{"formula": "B1 Ga2 Mg3 Ru3", "sg": "P-62m, #189", "case": "neutral B antisite on the Ru site (B_Ru), supercell size: 27 atoms, reference: pure elements", "xc": "r2SCAN meta-GGA", "E_form [eV]": 1.29}
{"formula": "Ge15 Si1", "sg": "P1, #1", "case": "neutral Ge vacancy (V_Ge) (site 11 of 15), 32-atom cell, Ge-rich growth conditions", "xc": "GGA-PBEsol", "remark": "doubtful", "E_form [eV]": 2.11}
{"formula": "Al8 In1", "sg": "I4/mmm, #139", "case": "neutral In antisite on the Al site (In_Al) (next to 11 Al and 1 In), 27-atom cell, Al-rich growth conditions", "xc": "GGA-PBEsol", "E_form [eV]": 0.03}
{"formula": "Mo3S3Br", "sg": "R-3", "case": "neutral S vacancy, 28-atom cell, from the pure elements", "xc": "GGA-PBEsol", "E_form [eV]": 3.60}
{"formula": "Cd2HgSeTe2", "sg": "Cm", "case": "neutral Cd vacancy (next to 2 Se and 2 Te), 36-atom cell, from the pure elements", "xc": "r2SCAN meta-GGA", "E_form [eV]": 2.82}
{"formula": "Al2 In1 Ti9", "sg": "P4/mmm, #123", "case": "neutral Ti vacancy (V_Ti) (site 2 of 4), supercell size: 24 atoms, reference: pure elements", "xc": "GGA-PBEsol", "E_form [eV]": 2.29}
{"formula": "Al4 As7 In3", "sg": "Cm, #8", "case": "neutral H interstitial (H_i), supercell size: 42 atoms, reference: pure elements", "xc": "AM05", "remark": "doubtful: it includes the strain energy of another functional's geometry", "E_form [eV]": 1.50}
{"formula": "Cs4 K1 Rb1 Sb2", "sg": "P-6m2, #187", "case": "neutral Sb vacancy (V_Sb) (next to 8 Cs and 3 K), supercell size: 32 atoms, reference: pure elements", "xc": "DFT-LDA", "remark": "doubtful: it includes the strain energy of another functional's geometry", "E_form [eV]": 3.12}
{"formula": "In1 Nb15", "sg": "Pm-3m, #221", "case": "neutral Nb vacancy (V_Nb) (site 2 of 4), 32-atom cell, Nb-rich growth conditions", "xc": "r2SCAN+D3(BJ)-ATM", "E_form [eV]": 2.70}
{"formula": "namansilite (NaMnSi2O6)", "case": "neutral Na vacancy (V_Na), supercell size: 40 atoms, reference: pure elements", "xc": "GGA-PBEsol", "E_form [eV]": 2.90}
{"formula": "Cu2 Pt3", "sg": "P4/m, #83", "case": "neutral Cu antisite on the Pt site (Cu_Pt) (next to 4 Cu and 8 Pt), 30-atom cell, Pt-rich growth conditions", "xc": "r2SCAN meta-GGA", "E_form [eV]": 0.05}
{"formula": "Ge2 Mg1 Sr1 Zn1", "sg": "I-4m2, #119", "case": "neutral Mg vacancy (V_Mg), supercell size: 25 atoms, reference: pure elements", "xc": "HSE06 hybrid DFT", "remark": "doubtful: it includes the strain energy of another functional's geometry", "E_form [eV]": 0.93}
{"formula": "CrCo2Ga", "sg": "P4/mmm", "case": "neutral Cr vacancy, 32-atom cell, from the pure elements", "xc": "MACE-MPA-0 (machine-learned potential)", "E_form [eV]": 1.93}
{"formula": "TaCo2B4", "sg": "Immm", "case": "neutral Ta vacancy, 35-atom cell, from the pure elements", "xc": "GGA-PBEsol", "E_form [eV]": 3.79}
{"formula": "MgLaNi4", "sg": "F-43m", "case": "neutral La vacancy, 24-atom cell, from the pure elements", "xc": "AM05", "remark": "doubtful: it includes the strain energy of another functional's geometry", "E_form [eV]": 3.13}
{"formula": "Ag1 Al4 Ti3", "sg": "P2/m, #10", "case": "neutral Ag vacancy (V_Ag), supercell size: 32 atoms, reference: pure elements", "xc": "SevenNet-0 (machine-learned potential)", "E_form [eV]": 0.52}
{"formula": "C1 N4 Nb3 Ti2", "sg": "P-6m2, #187", "case": "neutral native C interstitial (C_i), supercell size: 40 atoms, reference: pure elements", "xc": "rev-vdW-DF2", "remark": "doubtful: it includes the strain energy of another functional's geometry", "E_form [eV]": -0.71}
{"formula": "C1 Hf1 Mg1 Ti2", "sg": "P4/mmm, #123", "case": "neutral Ti vacancy (V_Ti), supercell size: 30 atoms, reference: pure elements", "xc": "r2SCAN-L", "remark": "doubtful: it includes the strain energy of another functional's geometry", "E_form [eV]": 3.30}
{"formula": "Cs1 Ga1 Se2", "sg": "C2/c, #15", "case": "neutral Cs vacancy (V_Cs), supercell size: 32 atoms, reference: pure elements", "xc": "GGA-PBEsol", "E_form [eV]": 3.59}
{"formula": "Au1 Ba1 La1 Te3", "sg": "Cmcm, #63", "case": "neutral La vacancy (V_La), supercell size: 36 atoms, reference: pure elements", "xc": "GGA-PBEsol", "E_form [eV]": 5.83}
{"formula": "KScIn2Br6", "sg": "R3", "case": "neutral Br vacancy (site 1 of 2), 30-atom cell, from the pure elements", "xc": "MS0", "remark": "doubtful: it includes the strain energy of another functional's geometry", "E_form [eV]": 3.24}
{"formula": "Cr1 Ni1 P2 Sr1", "sg": "I-4m2, #119", "case": "neutral Sr vacancy (V_Sr), supercell size: 25 atoms, reference: pure elements", "xc": "OFR2", "remark": "doubtful: it includes the strain energy of another functional's geometry", "E_form [eV]": 2.32}
{"formula": "C2 Ge6 Si5 Sn3", "sg": "P1, #1", "case": "neutral H interstitial (H_i), supercell size: 32 atoms, reference: pure elements", "xc": "PET-OMat-S (machine-learned potential)", "E_form [eV]": -0.91}
{"formula": "As4 In5 N1", "sg": "I-4, #82", "case": "neutral In vacancy (V_In) (next to 1 N), supercell size: 30 atoms, reference: pure elements", "xc": "BEEF-vdW", "remark": "doubtful: it includes the strain energy of another functional's geometry", "E_form [eV]": 2.83}